Compound; Space group; System; Functional; Remark; Net moment [μB/atom]
Zn3CoTe4O12; P-1; -; DFT-PBEsol; -; 0.1
AgCl6CrTl2 (010) surface; C2/m, monoclinic; 13.8 Å film; DFT-HSE06; -; 0.3
Fe4Ni5; -; (100) film, about 11 Å thick ({110} on the underlying cubic axes), with Co for the outermost Fe; HISS; -; 1.7
C2CoFe3Mn2Sc2; Fmmm, orthorhombic; -; DFT-HSE06; -; 1.4
AsMnNb (10-10) surface; P-62m, hexagonal; 5.6 Å film; DFT-r2SCAN; not the ground state; 0.9
NiPd2 (100) surface; I4/mmm, tetragonal; 6.8 Å film; DFT-HSE06; -; 0.6
Fe3Ni2Pt (110) surface; P4/mmm, tetragonal; 3.6 Å film; DFT-PBEsol; -; 1.8
Al4Fe3; I4/mmm, tetragonal; -; LDA+SOC; -; 0.4
NiPt2 (100) surface; I4/mmm, tetragonal; 5.4 Å film; DFT-PBEsol; -; 0.4
AlCu3Ni; Cm, monoclinic; -; MS-B86bl; -; 0.1
Br5ClCsIrRb; Imm2, orthorhombic; -; SCAN+rVV10; -; 0.1
Co5Sb4; I4/m; -; DFT-PBEsol; -; 0.2
Co2P2Zr (100) surface; I4/mmm, tetragonal; 7.3 Å film; DFT-r2SCAN; -; 0.1
GdLa2O3 (10-10) surface; P-3m1, trigonal; 9.2 Å film; DFT-HSE06; -; 1.2
AlMnPt2; -; (110)-cut slab, about 12 Å thick; DFT-PBEsol; not the ground state; 1.1
Ca2CuFeO3Se (100) surface; P4/nmm, tetragonal; 3.8 Å film; DFT-PBEsol; -; 0.6